Calculated properties

the monoclinic WZnO$_4$ (010) surface (17.5 Å film) was studied in DFT-PBEsol, where its electron affinity equals 4.4 eV.